compound & case & theory & remark & result \\
\hline
amorphous InGaZnO4 & O atom (bonded to 1 Ga and 2 Zn; 3.30 Å from the defect) at interstitial H (charge -1; as a hydroxyl; nearest metals Ga at 2.6 Å, Zn at 2.6 Å, Zn at 2.7 Å, In at 3.0 Å and Ga at 3.2 Å) & LAK on r2SCAN geometries & such values missed their lab check; a learned potential made the glass; it may ionize in a larger cell; metals trap two of the electrons, and in HSE06 such forms are almost never as stable as charge +1; includes a lasting rearrangement of the glass & C_Q(¹⁷O) -3.86 MHz \\
bare GaN(10-10) & reaction NH3(g) → NH2* + H* (dissociative adsorption; NH2 goes to the Al atom and H to the N atom) at two bonded surface atoms (bare Al and bare N), 1.32 nm² surface cell & r2SCAN+rVV10 & - & Bader partial charge of the reacting aluminum atom at the transition state 2.50 e; Bader partial charge of the reacting hydrogen atom at the transition state 0.48 e \\
nitrogen adatom on free-standing single-layer 1T-HfS₂ & - & r2SCAN+rVV10 & the same atoms are lower as another defect; not checked against measurements & binding energy of the free neutral atom to the sheet (positive if bound) 1.67 eV \\
platinum atom replacing tungsten in a free-standing 2H-WSe₂ monolayer & - & r2SCAN+rVV10 & a lower bound, as the guest's own compounds aren't counted; not checked against measurements & neutral defect formation energy (W-rich, Pt from fcc Pt) 3.56 eV; neutral defect formation energy (Se-rich, Pt from fcc Pt) 1.94 eV \\
polar orthorhombic (Pca21) Hf₀.₅Zr₀.₅O₂ with Ca on 3.12% of the cation sites and compensating vacancies on 1.56% of the O sites & coherently strained (111) film, 0% biaxial, disorder represented by one Zr₁₆Hf₁₅CaO₆₃ quasirandom cell, single ferroelectric domain, 1-axis long, 3-axis parallel to the fluorite-referenced polarization & LDA & not checked against measurements & elastic constant C11 397 GPa; elastic constant C22 393 GPa; elastic constant C33 384 GPa; elastic constant C23 135 GPa; elastic constant C13 134 GPa; elastic constant C12 165 GPa \\
F_ad on free-standing ML β-As & - & r2SCAN+rVV10 & depends on the cell's size; such values missed their lab check & donor level (+/0) above E_v 0.45 eV; donor level (+/0) below E_c 1.47 eV; CTL (+1/0) w.r.t. vacuum -5.22 eV \\
amorphous Al₂O₃ on cubic bixbyite In₂O₃(001) & O atom (bonded to 2 Al at 1.80 to 1.93 Å and 1 In at 2.20 Å; 0.2 Å into the amorphous Al2O3 from the interface) in a stack & HSE06 ΔSCF & atoms' shifts narrowly missed their lab check; one small model of the interface; includes this model's interface dipole & core-level O 1s binding-energy shift (relative to the mean line inside the bixbyite In2O3) 0.15 eV \\
indium zinc oxide (amorphous, 2 In per 1 Zn) & Zn atom (neighbours O at 1.92, 1.99 and 2.07 Å; H at 1.61 Å; nearest metal Zn at 2.74 Å; 1.61 Å from the defect) at interstitial H (charge -1; as H on metal; nearest metals Zn at 1.6 Å, Zn at 1.7 Å, In at 3.0 Å, Zn at 3.3 Å and In at 3.4 Å) & r2SCAN & such values missed their lab check; a learned potential made the glass; usually not the lowest form at this charge & ⁶⁷Zn NQCC (C_Q) -22.6 MHz; quadrupolar asymmetry parameter η_Q 0.51 \\
regular Al-O bond near the interface of amorphous Al2O3 on β-Ga2O3(-201) & 1.7 Å into the amorphous Al2O3 from interface 1, total charge 0, reaction: among the atoms of Al-O + H2, a step that breaks Al-O and forms Al-H & HISS & one path at one site in one model; an end point may not be fully relaxed; the path dips below its start; not checked against measurements & E_FS − E_IS -0.30 eV \\
gas-phase reaction SiH3(NEt2) → SiH2 + HNEt2 & - & transition-state theory on ωB97M(2)//PBE0-D3(BJ) & not checked against measurements & log10[k∞(200 °C)/s⁻¹] -17.6; log10[k∞(300 °C)/s⁻¹] -12.2; log10[k∞(400 °C)/s⁻¹] -8.4 \\
gas-phase ion-pair formation e⁻ + HfCl4(OMe2) → HfCl4⁻ + Me2O⁺ + e⁻ & - & r2SCAN-D4//ωB97X-D3(BJ) & not checked against measurements & thermochemical threshold at 0 K 9.05 eV \\
isolated Kr⁰–Ta⁰ atom pair & unrestricted formalism, lowest electronic state obtained & scalar-relativistic PBE0 & unlike r2SCAN's & N_α − N_β at R = 2.2 Å 3; N_α − N_β at R = 2.4 Å 3 \\